First-principles data

GaAl₂BN₄ in I-42m, -0.8% isotropic strain within the (100) plane by rVV10 → m_e* 0.40 m0
MgZn₂S₃ in I-4m2, lattice parameters set to CdZn₂S₃ values by GGA-PBEsol → m_e* 0.19 m0
Ga₂AlP₃ in P3m1 by GGA-PBE (remark: doubtful) → m_e* 0.39 m0
BN in Fmm2, at 2 GPa by GFN1-xTB (tight binding) → m_e* 0.89 m0
In₃BP₄ in P-43m by GGA-PBEsol → m_e* 0.27 m0
YInN2 in P-4m2 by GGA-PBE → m_e* 0.21 m0
ordered Ga₀.₂₅Al₀.₇₅N in I-42m by WC (remark: doubtful) → m_e* 0.38 m0
rhombohedral LaAlO3 in R-3c by GGA-PBEsol → m_e* 0.79 m0
YAlN2 in P3m1 by GGA-PBE → m_e* 0.25 m0
rock-salt SrTe, +0.8% isotropic strain within the (001) plane by WC (remark: doubtful) → m_e* 0.34 m0
calcite CaCO₃ by GGA-PBE → m_e* 1.81 m0
CaZn2As2 in P-3m1, on the lattice of CaZn2P2 by GGA-PBEsol → m_e* 0.30 m0